1. YSi3N5 in P2_12_12_1, #19, Va_{N} defect, 4a position with (x, y, z) = (0.18, 0.7, 0.7): r2SCAN with HSE06 band edges (remark: further charges may be stable) PL FWHM (300 K, electron capture, initial charge +3) 0.86 eV
2. layered perovskite Ti2La2O7 in P2_1, #4, La_{Ti} defect, 2a position with (x, y, z) = (0.47, 0.09, 0.38): r2SCAN with HSE06 band edges (remark: further charges may be stable) PL FWHM (300 K, electron capture, initial charge 0) 0.79 eV
3. zircon-type YAsO4 in I4_1/amd, #141, N_{O} defect: r2SCAN with HSE06 band edges PL FWHM (300 K, electron capture, initial charge 0) 0.66 eV
4. CsTeSe3 in P2_1/c, #14, Sb_{Se} defect, site multiplicity 4, Wyckoff letter e, coordinates 0.45 0.2 0.58: r2SCAN+rVV10 with HSE06 band edges PL FWHM (300 K, electron capture, initial charge 0) 0.30 eV
5. AlScN2 in Pmc2_1, #26, N_{Al} defect: r2SCAN with HSE06 band edges 300 K emission peak width (FWHM) for capture of a VBM hole by the -1 charge state 0.68 eV
6. PtZnF6 in R-3, #148, S_{F} defect: r2SCAN with HSE06 band edges 300 K emission peak width (FWHM) for capture of a VBM hole by the -1 charge state 0.44 eV
7. Na2PdO2 in Immm, interstitial O: r2SCAN with HSE06 band edges (remark: further charges may be stable) 300 K emission peak width (FWHM) for capture of a VBM hole by the -1 charge state 0.42 eV
8. AuBaSF in Cmme, #67, Va_{S} defect: r2SCAN with HSE06 band edges 300 K emission peak width (FWHM) for capture of a VBM hole by the -2 charge state 0.31 eV